First-principles data

Crystal & Symmetry & Method & CsIO$_3$–CsIS$_3$ mixing energy (R3m endmembers as reference) [meV per atom] \\
\hline
CsIS$_2$O & Cm, #8 & DFT-HSE06 & 53.16 \\